Calculated properties

α-cristobalite SiO2(101) with 4.9 single silanols per nm², band of the Si-O stretch of OH bonded to Si (mixed with the motion of the slab's own bonds; one mode per cell) at the reacting site before the step O-HfCl3* + H → O-HfCl2* + HCl (earlier: HfCl4 binds at O-H and loses Cl as HCl), 1.6 nm² cell by rev-vdW-DF2 (remark: not checked against measurements) → infrared intensity I$_⊥$ (per cell, field perpendicular to the surface plane) 14 km/mol